Task: estimate the binary-encounter-Bethe (BEB) theory on Hartree-Fock orbitals with an ωB97M-V threshold result for gaseous Ru(CO)(PH3) (name: carbonyl(phosphine)ruthenium) (remark: not checked against measurements; Hartree-Fock's electronic state may differ from DFT's; a ground state's spin is unsure).
Answer: 8 eV total electron ionisation (EI) cross-section 0.139 Å², 10 eV total electron ionisation (EI) cross-section 0.844 Å², 12 eV total electron ionisation (EI) cross-section 1.83 Å², 15 eV total electron ionisation (EI) cross-section 3.42 Å², 20 eV total electron ionisation (EI) cross-section 6.32 Å² and 30 eV total electron ionisation (EI) cross-section 10.3 Å²

Q: What does binary-encounter-Bethe (BEB) theory on Hartree-Fock orbitals with an ωB97M-V threshold give for gaseous VBr (name: vanadium monobromide) (remark: not checked against measurements; its ionization threshold is unsure; Hartree-Fock's electronic state may differ from DFT's)?
A: The 8 eV total electron ionisation (EI) cross-section is 0.119 Å², the 10 eV total electron ionisation (EI) cross-section is 0.555 Å², the 12 eV total electron ionisation (EI) cross-section is 1.45 Å², the 15 eV total electron ionisation (EI) cross-section is 3.09 Å², the 20 eV total electron ionisation (EI) cross-section is 5.16 Å² and the 30 eV total electron ionisation (EI) cross-section is 7.28 Å².

Task: estimate the binary-encounter-Bethe (BEB) theory on Hartree-Fock orbitals with an ωB97M-V threshold result for gaseous Mg(allyl) (name: (allyl)magnesium) (remark: not checked against measurements).
Answer: 8 eV total electron ionisation (EI) cross-section 0.531 Å², 10 eV total electron ionisation (EI) cross-section 1.75 Å², 12 eV total electron ionisation (EI) cross-section 2.75 Å², 15 eV total electron ionisation (EI) cross-section 4.12 Å², 20 eV total electron ionisation (EI) cross-section 6.37 Å² and 30 eV total electron ionisation (EI) cross-section 9.20 Å²

Q: What does binary-encounter-Bethe (BEB) theory on Hartree-Fock orbitals with an ωB97M-V threshold give for gaseous La(SH) (name: (sulfanyl)lanthanum) (remark: not checked against measurements; its ionization threshold is unsure; Hartree-Fock's electronic state may differ from DFT's; spin-contaminated)?
A: The 8 eV total electron ionisation (EI) cross-section is 2.22 Å², the 10 eV total electron ionisation (EI) cross-section is 3.76 Å², the 12 eV total electron ionisation (EI) cross-section is 5.52 Å², the 15 eV total electron ionisation (EI) cross-section is 7.60 Å², the 20 eV total electron ionisation (EI) cross-section is 9.90 Å² and the 30 eV total electron ionisation (EI) cross-section is 11.8 Å².

Q: What does binary-encounter-Bethe (BEB) theory on Hartree-Fock orbitals with an ωB97M-V threshold give for gaseous Al(AsH3) (name: (arsine)aluminium) (remark: not checked against measurements)?
A: The 8 eV total electron ionisation (EI) cross-section is 1.71 Å², the 10 eV total electron ionisation (EI) cross-section is 3.14 Å², the 12 eV total electron ionisation (EI) cross-section is 4.39 Å², the 15 eV total electron ionisation (EI) cross-section is 5.97 Å², the 20 eV total electron ionisation (EI) cross-section is 8.28 Å² and the 30 eV total electron ionisation (EI) cross-section is 10.4 Å².

Q: What does binary-encounter-Bethe (BEB) theory on Hartree-Fock orbitals with an ωB97M-V threshold give for gaseous TaI2 (name: tantalum diiodide) (remark: not checked against measurements; Hartree-Fock's electronic state may differ from DFT's; a ground state's spin is unsure)?
A: The 8 eV total electron ionisation (EI) cross-section is 0.135 Å², the 10 eV total electron ionisation (EI) cross-section is 0.891 Å², the 12 eV total electron ionisation (EI) cross-section is 2.65 Å², the 15 eV total electron ionisation (EI) cross-section is 6.05 Å², the 20 eV total electron ionisation (EI) cross-section is 10.2 Å² and the 30 eV total electron ionisation (EI) cross-section is 14.5 Å².

Q: What does binary-encounter-Bethe (BEB) theory on Hartree-Fock orbitals with an ωB97M-V threshold give for gaseous MnCl (name: manganese monochloride) (remark: not checked against measurements; Hartree-Fock's electronic state may differ from DFT's)?
A: The 8 eV total electron ionisation (EI) cross-section is 0.0177 Å², the 10 eV total electron ionisation (EI) cross-section is 0.383 Å², the 12 eV total electron ionisation (EI) cross-section is 0.832 Å², the 15 eV total electron ionisation (EI) cross-section is 2.07 Å², the 20 eV total electron ionisation (EI) cross-section is 3.75 Å² and the 30 eV total electron ionisation (EI) cross-section is 5.70 Å².

Q: What does binary-encounter-Bethe (BEB) theory on Hartree-Fock orbitals with an ωB97M-V threshold give for gaseous Ti(NMe2)2(OH) (name: bis(dimethylamido)(hydroxo)titanium) (remark: not checked against measurements; Hartree-Fock's electronic state may differ from DFT's)?
A: The 8 eV total electron ionisation (EI) cross-section is 0.277 Å², the 10 eV total electron ionisation (EI) cross-section is 0.747 Å², the 12 eV total electron ionisation (EI) cross-section is 1.49 Å², the 15 eV total electron ionisation (EI) cross-section is 3.18 Å², the 20 eV total electron ionisation (EI) cross-section is 7.39 Å² and the 30 eV total electron ionisation (EI) cross-section is 13.9 Å².